| crystal | symmetry | system | functional | remark | result |
|---|---|---|---|---|---|
| SrLaRh2N2 | P-4m2 | neutral N interstitial, 24-atom cell, from the pure elements | PET-OMat-S (machine-learned potential) | - | formation enthalpy 1.2 eV |
| Ti₃GaC | P4/mbm, no. 127 | (1 0 1) facet, 11.8 Å thin film | HSE06 | - | density of states N(E) averaged over approximately E_F ± 0.2 eV 0.464 states/eV per atom |
| Hf₃NbAl₂C₂ | P3m1, no. 156 | - | HSE06 | - | calculated VBM–CBM gap 0.0 eV |
| TaSe₃ | P2₁/m, no. 11 | 2D sheet, 1L nanosheet | r2SCAN+D3(BJ) | - | enthalpy of formation -0.7 eV atom⁻¹ |
| In5NP4 | Cm | neutral In vacancy (site 2 of 5), 30-atom cell, from the pure elements | r2SCAN | - | formation enthalpy 4.5 eV |
| stannite Cu₂ZnGeS₄ | I4̄2m, no. 121 | Ti_Cu, substituted fraction x = 1/10 | PBEsol | doubtful | net spin magnetisation per cell 0.496 Bohr magnetons; largest local magnetic moment (spin contribution) 0.118 Bohr magnetons |
| FeAsTe | P2₁/c, no. 14 | (1 0 0) facet, 11.2 Å thin film | r2SCAN | - | nearest-neighbor distance averaged over all atoms 2.375 Å; separation of the film's two opposite outermost atomic planes 9.682 Å; minimum nearest-neighbour distance 2.243 Å |
| TiPdGe | P6₃mc, no. 186 | (112̄0) facet, 8.4 Å thin film | r2SCAN | - | nearest-neighbor distance averaged over all atoms 2.506 Å; separation of the film's two opposite outermost atomic planes 6.580 Å; minimum nearest-neighbour distance 2.465 Å |